DFT results

[optB88-vdW//r2SCAN+rVV10] OH-terminated amorphous HfO2 (6.7 OH nm⁻²), reaction O-H* + Hf(NMe2)4 → O-Hf(NMe2)3* + HNMe2 (Hf(NMe2)4 = tetrakis(dimethylamido)hafnium) at a full inhibitor layer of FC6H4NH2 (bound by FC6H4NH2 + OH* → C6H5NF* + H2O; 3.3 per nm²), supercell area of 1.19 nm² (remark: not checked against measurements; a surface atom is drawn up, over an unknown barrier; from a constrained structure, not a true saddle; one patch of a glass that a learned potential made; the inhibitors move aside, over an unknown barrier): transition-state energy referenced to the reactants at infinite separation = 0.03 eV, E_TS − E_IS, with the adsorbed state as initial state (IS) = 1.16 eV, ΔE_TS, inhibited minus uninhibited surface, each at its best site = 2.04 eV
[optB88-vdW//r2SCAN+rVV10] bare TiN(100), reaction Mo(CO)6 → Mo(CO)5* + CO* at a full inhibitor layer of trichloro(propyl)silane (bound by Si(nPr)Cl3 → SiC3H7Cl2* + Cl*; 1.7 per nm²), less one molecule per cell,, 1.78 nm² cell (remark: not checked against measurements; its electronic state is in doubt): transition-state energy referenced to the reactants at infinite separation = -0.45 eV, E_TS − E_IS, with the adsorbed state as initial state (IS) = 0.90 eV, ΔE_TS, inhibited minus uninhibited surface, each at its best site = 0.37 eV, E(adsorbed products) − E(separated reactants) = -0.72 eV
[r2SCAN+rVV10] clean ruthenium (0001) surface, reaction Ru(EtCp)(dmpd) → C14H19Ru* + H* (by C-H scission; Ru(EtCp)(dmpd) = (2,4-dimethylpentadienyl)(ethylcyclopentadienyl)ruthenium) at a full inhibitor layer of ethanol (bound by EtOH → C2H5O* + ½ H2; 5.7 per nm²), supercell area of 1.57 nm² (remark: not checked against measurements; an unconfirmed saddle; the inhibitors move aside, over an unknown barrier): transition-state energy referenced to the reactants at infinite separation = 1.10 eV, E_TS − E_IS, with the adsorbed state as initial state (IS) = 1.71 eV, ΔE_TS, inhibited minus uninhibited surface, each at its best site = 2.75 eV
[rev-vdW-DF2//r2SCAN+rVV10] clean tungsten (110) surface, reaction MoF6 → MoF5* + F* at a full inhibitor layer of butylphosphonic acid (bound by BuPO3H2 → PC4H10O3* + ½ H2; 5.4 per nm²), supercell area of 1.48 nm² (remark: not checked against measurements; from a constrained structure, not a true saddle; the inhibitors move aside, over an unknown barrier; the top may be a constrained point on the way into the layer): transition-state energy referenced to the reactants at infinite separation = 0.42 eV, ΔE_TS, inhibited minus uninhibited surface, each at its best site = 3.03 eV